Q: What does r²SCAN give for NaTlHgF6 (space group P42nm)?
A: The EFG tensor eigenvalue Vzz for Na is 0.66 ×10²¹ V/m², the asymmetry parameter of the electric field gradient at Na is 0.39, the Na NQCC (absolute value) is 1.67 MHz, the highest nuclear quadrupole resonance frequency of sodium is 0.854 MHz, the EFG tensor eigenvalue Vzz for Tl is 13.8 ×10²¹ V/m² and the asymmetry parameter of the electric field gradient at Tl is 0.51.

Q: What does r2SCAN+rVV10 give for HfCrSe4 (space group P2/m, no. 10)?
A: The Fermi-level DOS projected onto Cr 3d orbitals (per eV per Cr atom) is 0.45, the Fermi-level DOS projected onto Hf 5d orbitals (per eV per Hf atom) is 0.11 and the Fermi-level DOS projected onto Se 4p orbitals (per eV per Se atom) is 0.47.

Task: estimate the r²SCAN result for AlZn2PtY4 (space group R-3m, no. 166).
Answer: unscreened intraband plasma energy 3.58 eV, lowest principal unscreened plasma frequency 3.51 eV, lowest plasmon energy ħω_pl 12.87 eV, opaque-surface solar absorptance α_sol 45 %, T_vis of a 10 nm film 28 % and width of the hyperbolic region 0.00 eV

Task: estimate the r²SCAN result for HfZr2Al (space group P4/mmm).
Answer: Hf 5d electron count per atom (filled states) 3.0, centroid of the occupied Hf 5d PDOS (EF = 0) -1.59 eV, Zr 4d electron count per atom (filled states) 3.2, centroid of the occupied Zr 4d PDOS (EF = 0) -1.59 eV, Al 3p electron count per atom (filled states) 2.4 and centroid of the occupied Al 3p PDOS (EF = 0) -2.38 eV

Q: What does r2SCAN+rVV10 give for VMnS4 (space group C2/m, no. 12)?
A: The ρλ along the worst axis is 149 ×10⁻¹⁶ Ω m² and the transport spin polarization is 97 %.

Q: What does r²SCAN give for SnBiO2F (space group P2_1/m, no. 11)?
A: The EFG tensor eigenvalue Vzz for Bi is -41.9 ×10²¹ V/m², the asymmetry parameter of the electric field gradient at Bi is 0.26, the Bi NQCC (absolute value) is 428 MHz, the highest nuclear quadrupole resonance frequency of bismuth is 70.9 MHz, the EFG tensor eigenvalue Vzz for Sn is -23.5 ×10²¹ V/m² and the asymmetry parameter of the electric field gradient at Sn is 0.04.

Q: What does r²SCAN give for BiZnPt5 (space group P4/mmm, no. 123)?
A: The average imaginary part of the interband relative permittivity (800–2500 nm) is 59.

Q: What does r2SCAN+rVV10 give for rhenium ditelluride (ReTe2) (space group P-1, no. 2)?
A: The bulk modulus B is 44 GPa.